Calculated properties

Task: estimate the WC result for CoAuAgIn in I-4m2 (under an applied pressure of 6 GPa).
Answer: density of states within about 0.4 eV of the Fermi energy 0.750 states/eV per atom and maximum local spin moment 1.115 μB

Q: What does EV93 give for P8Te9 in R-3m?
A: The density of states within about 0.4 eV of the Fermi energy is 0.262 states/eV per atom.